1. WPt$_2$Co (Cmmm): HISS atomic volume 14.6 Å³/atom